First-principles data

When tetragonal Ga2LaLuZr (No. 119) (at a pressure of 2 GPa) is calculated with r2SCAN+SOC, the electronic DOS in a window of about ±0.2 eV centered on the Fermi energy is 0.961 states/eV per atom.
When ZrWVN2 (Cc) is calculated with DFT (PBEsol), the electronic DOS in a window of about ±0.2 eV centered on the Fermi energy is 0.494 states/eV per atom, the G_VRH is 134.2 GPa, the aggregate Young's modulus Y (VRH) is 348.3 GPa, the Poisson's ratio ν_H in the Hill approximation is 0.298, the longitudinal wave velocity of the polycrystalline aggregate is 6.767 km/s and the isotropic aggregate V_S is 3.628 km/s.
We ran DFT (LDA) on trigonal MoNbSeTe3 (No. 156) (+3% biaxial strain parallel to (0001), zero out-of-plane strain) and found that its electronic DOS in a window of about ±0.2 eV centered on the Fermi energy is 0.626 states/eV per atom and its highest spin moment of any atom is 0.000 μ_B.
We ran HISS on tetragonal Mg3Sc4Ti (No. 123) and found that its electronic DOS in a window of about ±0.2 eV centered on the Fermi energy is 0.530 states/eV per atom.
We ran DFT (LDA) on chi-Co3W and found that its electronic DOS in a window of about ±0.2 eV centered on the Fermi energy is 0.916 states/eV per atom, its spin polarisation of the electronic states near the Fermi level is -0.99 % and its highest spin moment of any atom is 0.231 μ_B.
When cubic Cs2CuF6Pb (No. 225) (at the lattice parameters of Cs2AgPbF6) is calculated with DFT (r2SCAN), the electronic DOS in a window of about ±0.2 eV centered on the Fermi energy is 0.413 states/eV per atom, the spin polarisation of the electronic states near the Fermi level is -100 % and the highest spin moment of any atom is 0.757 μ_B.
We ran SCAN on alpha-titanium (No. 194) (shear strain of +3% between the [11-20] and [1-100] directions) and found that its electronic DOS in a window of about ±0.2 eV centered on the Fermi energy is 0.985 states/eV per atom, its Fermi velocity averaged over the Fermi surface is 3.030 10⁵ m/s, its elastic strain energy is 2.915 meV/atom and its stress in shear is 1.506 GPa.
When IrPt5Ni3 (P31m) is calculated with DFT (PBEsol), the electronic DOS in a window of about ±0.2 eV centered on the Fermi energy is 1.676 states/eV per atom, the spin polarisation of the electronic states near the Fermi level is -26.75 %, the G_VRH is 107.1 GPa, the aggregate Young's modulus Y (VRH) is 283.2 GPa, the C11 is 456.1 GPa and the C12 is 207.8 GPa.
When tetragonal CoNb2 (No. 140) is calculated with DFT (PBEsol), the electronic DOS in a window of about ±0.2 eV centered on the Fermi energy is 0.890 states/eV per atom, the ħω_p (directional average) is 3.660 eV, the Drude ħω_p (ab-plane component) is 3.645 eV, the c-axis unscreened plasma energy is 3.691 eV, the ρ × λ (directional average) is 12.60 10⁻¹⁶ Ω m² and the product of resistivity and electron mean free path in the ab plane is 13.09 10⁻¹⁶ Ω m².
We ran r2SCAN+SOC on V4Nb (R-3m) (at 12 GPa) and found that its electronic DOS in a window of about ±0.2 eV centered on the Fermi energy is 1.514 states/eV per atom.
We ran DFT (LDA) on cubic BMg2Pt6 (No. 225) and found that its electronic DOS in a window of about ±0.2 eV centered on the Fermi energy is 0.519 states/eV per atom.
We ran r2SCAN+SOC on orthorhombic Cu2GeS3 (copper germanium sulphide) (No. 44) (uniaxially strained by -2.25% along [010], zero transverse strain) and found that its electronic DOS in a window of about ±0.2 eV centered on the Fermi energy is 0.069 states/eV per atom, its elastic strain energy is 4.399 meV/atom and its uniaxial tensile stress (negative in compression) is -3.465 GPa.
We ran DFT (LDA) on tetragonal AgAu2In (No. 123) and found that its electronic DOS in a window of about ±0.2 eV centered on the Fermi energy is 0.265 states/eV per atom and its Fermi velocity averaged over the Fermi surface is 11.82 10⁵ m/s.
When tetragonal InSn7 (No. 121) is calculated with AM05, the electronic DOS in a window of about ±0.2 eV centered on the Fermi energy is 0.449 states/eV per atom.
When orthorhombic Mo3RhTi4 (No. 47) is calculated with DFT (PBEsol), the electronic DOS in a window of about ±0.2 eV centered on the Fermi energy is 1.146 states/eV per atom, the G_VRH is 47.36 GPa, the aggregate Young's modulus Y (VRH) is 131.4 GPa, the Poisson's ratio ν_H in the Hill approximation is 0.388, the longitudinal wave velocity of the polycrystalline aggregate is 5.660 km/s and the isotropic aggregate V_S is 2.426 km/s.
When full-Heusler Fe2MnSi (+0.75% [001] uniaxial strain) is calculated with DFT (LDA), the electronic DOS in a window of about ±0.2 eV centered on the Fermi energy is 1.026 states/eV per atom, the Fermi velocity averaged over the Fermi surface is 1.318 10⁵ m/s, the spin polarisation of the electronic states near the Fermi level is 95.26 % and the highest spin moment of any atom is 2.272 μ_B.
When hexagonal NbSe2 (niobium(IV) selenide) (No. 194) (at the lattice parameters of CuSe2) is calculated with rev-vdW-DF2, the electronic DOS in a window of about ±0.2 eV centered on the Fermi energy is 0.991 states/eV per atom.
When tetragonal Ag2AlPd2 (No. 139) is calculated with mBEEF, the electronic DOS in a window of about ±0.2 eV centered on the Fermi energy is 0.250 states/eV per atom.
We ran BEEF-vdW on orthorhombic Ca3In2Sn (No. 65) (remark: doubtful) and found that its electronic DOS in a window of about ±0.2 eV centered on the Fermi energy is 0.406 states/eV per atom.
We ran AM05 on tetragonal Pt3W (No. 123) and found that its electronic DOS in a window of about ±0.2 eV centered on the Fermi energy is 0.740 states/eV per atom and its Fermi velocity averaged over the Fermi surface is 5.296 10⁵ m/s.
When tetragonal AlCuLaSi2 (No. 107) (at the lattice parameters of LaPtAlSi2) is calculated with DFT (r2SCAN), the electronic DOS in a window of about ±0.2 eV centered on the Fermi energy is 0.235 states/eV per atom, the ħω_p (directional average) is 5.118 eV, the Drude ħω_p (ab-plane component) is 5.957 eV, the c-axis unscreened plasma energy is 2.760 eV, the ρ × λ (directional average) is 18.78 10⁻¹⁶ Ω m² and the product of resistivity and electron mean free path in the ab plane is 14.25 10⁻¹⁶ Ω m².
We ran hybrid DFT (HSE06) on NbCo2Pt (Fm-3m) and found that its electronic DOS in a window of about ±0.2 eV centered on the Fermi energy is 0.387 states/eV per atom, its spin polarisation of the electronic states near the Fermi level is 22.80 % and its highest spin moment of any atom is 2.048 μ_B.
When cubic CHf3Mg (No. 221) is calculated with HISS+SOC, the electronic DOS in a window of about ±0.2 eV centered on the Fermi energy is 0.337 states/eV per atom.
When trigonal Ga3Pd2 (No. 164) is calculated with hybrid DFT (HSE06), the electronic DOS in a window of about ±0.2 eV centered on the Fermi energy is 0.228 states/eV per atom, the G_VRH is 48.41 GPa, the aggregate Young's modulus Y (VRH) is 128.0 GPa, the C11 is 178.9 GPa, the C12 is 82.18 GPa and the C13 is 84.68 GPa.